First-principles data

orthorhombic CaF2
functional: DFT (r2SCAN)
formation energy per atom: -4.21 eV/atom
measured: CaF2 (Fm-3m): formation enthalpy = -1220 kJ/mol (298 K)

SrCa4Ir in C2/c, No. 15
functional: DFT (r2SCAN)
mean atomic volume: 39.3 Å³ per atom